An O atom (bonded to 2 In, 1 Ga and 1 Zn; 3.74 Å from the defect) at interstitial H (charge +1; as a hydroxyl; nearest metals Zn at 2.2 Å, Ga at 2.4 Å, In at 2.7 Å, Ga at 2.8 Å and In at 2.9 Å) in amorphous InGaZnO4 was studied in LAK on r2SCAN geometries (remark: such values missed their lab check; a learned potential made the glass), where its NQCC C_Q for ¹⁷O equals 2.58 MHz.